DFT results

| Compound | Case | Functional | Remark | Minimum N–Cu separation [Å] | QTAIM (Bader) atomic charge of the N solute [e] | Δδn (normal expansion, relative to clean GB) [Å] |
|---|---|---|---|---|---|---|
| Σ = 13 (431)[-111] symmetrical tilt grain boundary decorated with nitrogen in face-centred cubic Cu | interstitially segregated, 1.02 solute atoms per square nanometre | r2SCAN meta-GGA | the solute changed the boundary's structure | 2.02 | -1.23 | 0.04 |